Simulation summary

dimerized Si(100) (2×1) carrying 5.1 Br atoms/nm² on former H sites of an adlayer of one H per dimer atom, recoil ejection of SiBr from the surface, SiBr group with 3 Si–Si bonds to the solid and its Si at 2.08 Å below the outermost atom, launched as a whole with 17.54 eV along the outward normal, 1.18 nm² surface cell, T = 0 K, single trajectory
functional: r2SCAN molecular dynamics
perpendicular kinetic energy E⊥ of SiBr at 9.35 fs: 16.58 eV
perpendicular kinetic energy E⊥ of SiBr at 19.14 fs: 14.44 eV
perpendicular kinetic energy E⊥ of SiBr at 29.24 fs: 12.18 eV
perpendicular kinetic energy E⊥ of SiBr at 39.75 fs: 10.93 eV
perpendicular kinetic energy E⊥ of SiBr at 52.6 fs: 9.90 eV
perpendicular kinetic energy E⊥ of SiBr at 64.23 fs: 9.09 eV